Computed values

Sc2AuGa intermetallic in No. 123, 197Au Mössbauer spectrum by r²SCAN -> ΔE_Q(Au) 0.17 mm/s, V_zz(Au) 1.58 ×10²¹ V/m², quadrupole asymmetry parameter for gold 0.00
barium manganese phosphide Ba4MnP4 in No. 137 by r2SCAN + spin-orbit coupling -> magneto-crystalline anisotropy energy density K_MCA 0.026 MJ/m³, E_MCA 0.045 meV per magnetic atom
Y2Ru3Ir intermetallic in No. 166 by r²SCAN -> quadrupole asymmetry parameter for ruthenium 0.18
silver ruthenium oxide Ag3RuO4 in No. 91 by r2SCAN + spin-orbit coupling -> orbital moment of Ru for c-axis magnetisation -0.005 μB, orbital moment per Ru atom (M ∥ a) -0.004 μB
barium copper iridium oxide Ba2CuIrO6 in No. 139 by r2SCAN+U -> V_zz(Ir) -15.8 ×10²¹ V/m², quadrupole asymmetry parameter for iridium 0.01, unsigned quadrupole coupling constant (QCC) of Ir 312 MHz, highest ν_NQR(Ir) 156 MHz
Zn2SiO4 in No. 122, hole transport by HSE06 + spin-orbit coupling (remark: The holes are so heavy that they may hop rather than move in bands, which the calculation assumes) -> maximum S²σ/τ at 300 K 25 ×10¹⁰ W/(m K² s), maximum S²σ/τ at 600 K 30 ×10¹⁰ W/(m K² s), maximum S²σ/τ at 900 K 30 ×10¹⁰ W/(m K² s)
LaZnSn intermetallic in No. 194, electrons in the conduction band by r2SCAN + spin-orbit coupling (remark: The undoped crystal's own electrons and holes change the coefficient by 10 μV/K or more up to 10²¹ per cm³ at 300 K, up to 10²¹ at 600 K and up to 10²¹ at 900 K, and the second set's often at heavier doping and lower temperature too. Those values hang on the overlap, and on giving electrons and holes the same relaxation time. r2SCAN can close a real gap. HSE06 gives these bands no gap) -> thermopower S with 1e+21 carriers/cm³ at 300 K -19 μV/K
Fd-3m MgSc2S4(110) on Fd-3m C(110) by r2SCAN+rVV10 -> ideal work of separation (W_sep) 0.75 J/m², interface dipole barrier -0.34 eV